Computed values

When Ag solute at the Σ5(310)[001] STGB in fcc Rh (A = 0.91 nm² per solute) is calculated with DFT-r2SCAN (remark: only its sign was checked against measurements), the Rice-Wang change in the work of separation per solute atom (negative if embrittling) (solute left where the cleavage finds it) is -0.48 eV and the change in the work of separation per area (solute left where the cleavage finds it) is -0.08 J/m². We ran DFT-r2SCAN on Zr at the coincidence interface of Cu(111) with Si-terminated 3C-SiC(111) (one solute atom per 0.72 nm², matched at 13:9 surface cells, rotated by 13.9°, SiC strained by -1.4% and -1.4%) (remark: this method missed its lab check; an idealized interface, with no sites tried inside the SiC; the conductor would break within itself first; includes a transfer of charge that parted faces wouldn't have) and found that its Rice-Wang change in the work of separation per solute atom (negative if embrittling) (solute on the SiC fracture surface) is 0.44 eV and its change in the work of separation per area (solute on the SiC fracture surface) is 0.10 J/m². When H segregant at the coincidence interface between Ir(111) and β-Si3N4(0001) (Γ = 1/1.60 atoms/nm², 25:3 interface supercell, twisted by 30°, Si3N4 lattice strained 3.2% and 3.2%) is calculated with RPBE (remark: the same calculation in r2SCAN missed its lab check; an idealized interface, with no sites tried inside the Si3N4; includes a transfer of charge that parted faces wouldn't have), the Rice-Wang change in the work of separation per solute atom (negative if embrittling) (solute on the Si3N4 fracture surface) is -0.58 eV. When the Σ3 [1-10](112) symmetric tilt grain boundary in NiAl of CsCl type, doped with O on an interstitial site (A = 0.80 nm² per solute) is calculated with DFT-r2SCAN (remark: not checked against measurements), the Rice-Wang change in the work of separation per solute atom (negative if embrittling) (solute at its most stable site on either fracture surface) is -1.90 eV, the change in the work of separation per area (solute at its most stable site on either fracture surface) is -0.38 J/m² and the free-surface segregation energy from an interstitial site in bulk NiAl (negative if bound) (solute at its most stable site on either fracture surface) is -2.97 eV.